Computed values

RuPt3 (P4/mmm)
functional: r2SCAN
spin polarization of the current (negative for minority spin): 0.00 %
ωp,min over all directions: 5.89 eV
highest Drude plasma frequency along any direction: 7.42 eV
electron mean free path–resistivity product λρ_0: 5.5 10⁻¹⁶ Ω m²
ρλ along the best axis: 4.8 10⁻¹⁶ Ω m²
(ρλ)_max (worst axis): 7.9 10⁻¹⁶ Ω m²

rhombohedral AuRh3Ca2 (No. 166)
functional: r2SCAN
spin polarization of the current (negative for minority spin): 0.00 %
ωp,min over all directions: 1.82 eV
highest Drude plasma frequency along any direction: 3.84 eV
electron mean free path–resistivity product λρ_0: 19.0 10⁻¹⁶ Ω m²
ρλ along the best axis: 14.5 10⁻¹⁶ Ω m²
(ρλ)_max (worst axis): 48.0 10⁻¹⁶ Ω m²

tetragonal Ga3Nb2 (No. 83)
functional: r2SCAN
spin polarization of the current (negative for minority spin): 0.00 %
ωp,min over all directions: 3.17 eV
highest Drude plasma frequency along any direction: 3.39 eV
electron mean free path–resistivity product λρ_0: 18.3 10⁻¹⁶ Ω m²
ρλ along the best axis: 16.3 10⁻¹⁶ Ω m²
(ρλ)_max (worst axis): 19.5 10⁻¹⁶ Ω m²

rhombohedral TaSe (No. 166)
functional: r2SCAN+rVV10
spin polarization of the current (negative for minority spin): 0.00 %
rms Fermi velocity: 2.50 10⁵ m/s
ωp,min over all directions: 0.64 eV
electron mean free path–resistivity product λρ_0: 46.1 10⁻¹⁶ Ω m²
ρλ along the best axis: 32.7 10⁻¹⁶ Ω m²
(ρλ)_max (worst axis): 260.4 10⁻¹⁶ Ω m²